First-principles data

PBE0-1/3 predicts that Ba2Zn2AsSbF2 in #99 has a theoretical smallest direct gap of 1.690 eV.